Computed values

At the ωB97M-V//r²SCAN+rVV10 level, the reaction Ru(chd)(CO)3 → Ru(chd)(CO)2* + CO (Ru(chd)(CO)3 = tricarbonyl(1,3-cyclohexadiene)ruthenium) at a full inhibitor layer of acetic acid (bound by AcOH + OH* → C2H3O2* + H2O; 0.7 per nm²) on methylated a-SiO2 (SiOCH model) with 2.8 Si-CH3 and 1.4 OH per nm² (supercell area of 1.45 nm²) (remark: not checked against measurements; an unconfirmed saddle; one patch of a glass that a learned potential made; the slab may have a lower form) shows an ETS − E(separated reactants) of 0.76 eV, an Ea from the adsorbed state of 1.39 eV and an ETS(inhibited) − ETS(uninhibited), each at its best site of -0.14 eV.
According to rev-vdW-DF2//r²SCAN+rVV10, the reaction O-[C2H6ClSi]* + MoO2Cl2 → O-MoO2Cl* + [C2H6ClSi]Cl at a full inhibitor layer of dichlorodimethylsilane (bound by SiMe2Cl2 + H* → SiC2H6Cl* + HCl; 3.6 per nm²) on a-Al2O3 slab with 7.2 surface OH per nm² (supercell area of 1.11 nm²) (remark: not checked against measurements; one patch of a glass that a learned potential made; the slab has a lower form) has an ETS − E(separated reactants) of 1.73 eV, an Ea from the adsorbed state of 2.11 eV, a reaction energy to the adsorbed products, relative to the separated reactants of 1.20 eV and a ΔE_rxn (separated reactants → separated products) of 0.04 eV.
According to r²SCAN+rVV10, the reaction HfCp2Me2 → Hf(C5H5)2Me* + Me* (HfCp2Me2 = bis(cyclopentadienyl)dimethylhafnium) at a full inhibitor layer of aniline (bound by aniline → C6H6N* + ½ H2; 2.0 per nm²) on bare W(110) (1.48 nm² cell) (remark: not checked against measurements; from a constrained structure, not a true saddle) has an ETS − E(separated reactants) of 0.61 eV, an Ea from the adsorbed state of 1.61 eV and an ETS(inhibited) − ETS(uninhibited), each at its best site of 3.01 eV.